Computed values

Ge2HfSiO8 (Pmmm) by GGA-PBEsol → formation energy -2.32 eV/atom
Pt10CoNi (P2/m, no. 10) by r2SCAN+rVV10 (remark: not the ground state; doubtful: it includes the strain energy of another functional's geometry) → formation energy -0.01 eV/atom
LiNbRuGe (F-43m, no. 216) by PET-OMat-S+D3(BJ) (machine-learned potential) → formation energy -0.50 eV/atom
VMoMnGe (F-43m, no. 216) by r²SCAN (remark: not the ground state; doubtful) → formation energy -0.11 eV/atom
In5As2Sb3 (Imm2, no. 44) by LDA → formation energy -0.14 eV/atom
BaSrAu4Sn4 (P4mm, no. 99) by BLYP → formation energy -0.55 eV/atom
MnAlSi (Pnma, no. 62) by r2SCAN+rVV10 → formation energy -0.30 eV/atom
LaAg2GeSb (P4/nmm, no. 129) by GGA-PBEsol → formation energy -0.49 eV/atom
Hg3Zn2Te5 (R3m, no. 160) by GAM → formation energy -0.14 eV/atom
TaPt4S6Se4 (P3m1, no. 156) by BEEF-vdW (remark: doubtful: it includes the strain energy of another functional's geometry) → formation energy -0.43 eV/atom
TaS3 (Cmcm, no. 63) by LDA (remark: doubtful: it includes the strain energy of another functional's geometry) → formation energy -1.02 eV/atom
Ba4SbTe2I (I4/mmm) by HSE → formation energy -1.83 eV/atom
Pb2MnWO6 (Fm-3m, no. 225) by r²SCAN → formation energy -1.88 eV/atom
SrCa3Ni4 (P3m1, no. 156) by r2SCAN+rVV10 → formation energy -0.06 eV/atom
TiSn2PtS8 (Cm, no. 8) by SCAN+rVV10 (remark: doubtful: it includes the strain energy of another functional's geometry) → formation energy -0.76 eV/atom
Mn3FeHg2Al2 (Fmmm, no. 69) by GGA-PBEsol → formation energy 0.10 eV/atom
CaLa2TiO6 (R-3) by GGA-PBEsol → formation energy -3.38 eV/atom
AgCuSe (P63/mmc) by r²SCAN → formation energy -0.07 eV/atom
Hf5W4 (P-3m1, no. 164) by MS-PBEl (remark: doubtful: it includes the strain energy of another functional's geometry) → formation energy 0.13 eV/atom
HfTi2VO8 (C222) by LDA (remark: doubtful: it includes the strain energy of another functional's geometry) → formation energy -3.46 eV/atom
W2Re2S7Te (Pm, no. 6) by HSE06+D3(BJ) → formation energy -0.61 eV/atom
Cd2SnSe3S (Cm, no. 8), Cm ordering, 50% unlike pairs by r²SCAN → formation energy -0.55 eV/atom
TiMo2TaTe8 (P-6m2, no. 187) by HSE (remark: doubtful: it includes the strain energy of another functional's geometry) → formation energy -0.44 eV/atom
HfTe2 (P63mc, no. 186) by optB88-vdW → formation energy -0.86 eV/atom
CoRh3Sb4S4 (R3, no. 146) by HSE → formation energy -0.68 eV/atom
Ca2MgGeN (P4/mmm) by SevenNet-l3i5 (machine-learned potential) → formation energy -0.70 eV/atom
LaAu (Pnma, no. 62) by optB88-vdW → formation energy -0.83 eV/atom
Zr5In2Sn (I4/mmm, no. 139) by r²SCAN → formation energy -0.43 eV/atom
Ba2ZnSbBi (Cmc21, no. 36) by GGA-PBEsol → formation energy -0.79 eV/atom
Ta2SiGe3 (C2, no. 5) by LAK (remark: doubtful: it includes the strain energy of another functional's geometry) → formation energy -0.09 eV/atom
tau-MnAl (P4/mmm, no. 123) by GGA-PBEsol → formation energy -0.23 eV/atom [measured: MnAl (phase not stated): formation enthalpy = -43.4 kJ/mol]
TeAsCl (P3m1, no. 156) by PBEsol+D3(BJ) → formation energy -0.39 eV/atom